## hexagonal YZrRe$_{3}$Ir (space group P6$_{3}$mc, No. 186), (10$\bar{1}$1) facet
r²SCAN results
E$_{surf}$: 2.68 J/m^2